Computed values

According to HSE06, an O vacancy in the interfacial region of orthorhombic Hf$_{0.5}$Zr$_{0.5}$O$_{2}$(100) on amorphous Al$_{2}$O$_{3}$ (0.8 Å into the orthorhombic Hf0.5Zr0.5O2 from interface 1, at a site bonded to 1 Al + 1 Hf + 1 Zr) (remark: one site in one model) has a net spin magnetic moment in charge state 0 of 0.00 Bohr magnetons and a smallest Al-Hf spacing across the vacancy for defect charge 0 of 2.91 angstrom. At the HSE06 level, a regular Hf atom (as a self-trapping site) near the interface of amorphous HfO2 on amorphous SiO2 (distance to interface 2 = 0.9 Å, in a-HfO$_{2}$, O coordination number 5) (remark: one site in one model) shows a net spin magnetic moment in charge state 0 of 0.00 Bohr magnetons.